B2 HfRu (Pm-3m) | SCAN | bulk elastic modulus: 217 GPa
CsCl-type MnPd, under biaxial strain of +1.5% in the (001) plane, other dimensions fixed | SCAN | calculated E<sub>g</sub>: 0.00 eV [measured: unstrained MnPd (P4/mmm): band gap 0 eV (metallic, no gap)]
cubic Cs<sub>2</sub>HgS (Fm-3m) | GW (G₀W₀@LDA) | calculated minimum direct energy gap: 3.029 eV
monoclinic Mn<sub>3</sub>SSe<sub>2</sub> (C2/m) | HSE | maximum atom-resolved spin moment: 4.400 μB
zinc-blende GaBi (F-43m), -2% biaxial strain in the (110) plane | PET-MAD-S 1.6 (machine-learned potential) | atomic volume: 31.2 Å³/atom
hexagonal Ca<sub>2</sub>Sc<sub>2</sub>CAs<sub>2</sub> (P-6m2), +1.2% [0001] uniaxial strain | r²SCAN | atomic volume: 23.5 Å³/atom
SnGeBi<sub>4</sub>Te<sub>8</sub>, ultrathin sheet, ΔL/L<sub>0</sub> = +3% along the in-plane direction orthogonal to a shortest lattice vector, other dimensions clamped | rev-vdW-DF2 | IP: 5.13 eV
Ga5N2P2As (Cm) | MACE-MPA-0 (machine-learned potential) | lowest zone-center optical phonon frequency (negative if imaginary): 68.15 1/cm
LiOH (P4/nmm), -2.4% uniaxial strain along [110] | GW (G₀W₀@PBE) | calculated E<sub>g</sub>: 7.48 eV
cubic CsRbYTlCl<sub>6</sub> (F-43m) | rev-vdW-DF2 | lowest zone-center optical phonon frequency (negative if imaginary): -57.15 1/cm
rhombohedral ScZnAlO<sub>4</sub> (R3m), -3.6% (0001) biaxial strain | PET-OMat-S (machine-learned potential) | atomic volume: 10.7 Å³/atom
TiAu (Pmma), at 9 GPa | SCAN | net spin moment: 0.48 μ_B/atom